Computed values

formula & space group & case & functional & remark & computed VBM–CBM gap [eV] \\
\hline
Pb2Ge3Se5 & R-3m & - & r2SCAN50 & - & 1.85 \\
CuNiLaNaAs$_{2}$ & P$\bar{6}$m2 & ε$_{biax}$ = +1.6% in the (0001) plane, all other strains zero & LDA & - & 0.00 \\
intermetallic Fe$_{2}$CoPdNi$_{4}$ & P4/mmm & with the lattice vectors of Fe$_{2}$PtPdNi$_{4}$ & HSE03 & - & 0.00 \\
MgZn5SiO8 & Immm & - & HSE06 & - & 3.54 \\
intermetallic La$_{5}$CoSn & P4/mmm & -1.2% (001) biaxial strain & HSE06 & - & 0.00 \\
AuOF & C2/m & - & r2SCAN & - & 0.00 \\
BiSn$_{2}$SbTe$_{5}$ & P1 & P1-ordered, unlike-pair fraction 33% & PBEsol & - & 0.00 \\
titanium tantalum germanide (TiTa$_{2}$Ge$_{2}$) & P4/mbm & shear strain of +6.75% between the [001] and [100] directions & LDA & - & 0.00 \\
Mo$_{2}$WSe$_{4}$Te$_{2}$ & P3m1 & +1.2% axial strain in the [11$\bar{2}$0] direction & r2SCAN+D3(BJ) & - & 0.56 \\
C2Cl4N3P & Cmcm & -0.5% biaxial strain in the (001) plane & HSE06+D3 & - & 4.93 \\
strontium silver telluride (SrAg$_{2}$Te$_{2}$) & C2/c & - & HSE06 & - & 1.82 \\
rubidium zinc gold telluride (RbZnAuTe$_{2}$) & Cmme & +2.4% (010) biaxial strain & r2SCANh & - & 2.02 \\
ordered Rb$_{0.5}$K$_{2}$Li$_{0.5}$As & R$\bar{3}$m & - & HSE06 & - & 1.04 \\
SnGeO$_{3}$ & P2$_{1}$/m & - & r2SCAN+D3(BJ) & doubtful: it relaxed to a cell whose proportions differ from the given one's by over 8% & 1.93 \\
LaCu4Sn2 & I4/mcm & - & HSE06 & - & 0.00 \\
TiSi$_{3}$NbC$_{5}$ & P3m1 & +0.5% axial strain in the [0001] direction & PBEsol & - & 0.00 \\
AuNbN2 & R-3m & - & PBEsol0 & doubtful: differences from other cells or methods may come from unequal k-meshes, smearings or other settings & 1.11 \\
CeAuGe & P63mc & -2.4% biaxial strain in the (11-20) plane, other dimensions held & r2SCAN & - & 0.00 \\
magnesium silver chloride (MgAgCl$_{3}$) & R$\bar{3}$ & - & r2SCAN+D3(BJ) & - & 3.56 \\
C$_{3}$H$_{9}$ClSi & P2$_{1}$/m & +1% (100) biaxial strain & HSE06+D3 & - & 7.22 \\
intermetallic Ta$_{3}$Cr$_{5}$ & Cmmm & - & HSE06 & - & 0.00 \\
intermetallic MoPd$_{4}$Ag & Pmmm & - & PBEsol+DMFT & - & 0.00 \\
nickel silicide (Ni$_{5}$Si) & P$\bar{6}$2m & +1.5% axial strain in the [11$\bar{2}$0] direction & r2SCAN & - & 0.00 \\
orthorhombic barium metasilicate & - & 3 GPa & r2SCAN & - & 5.61 \\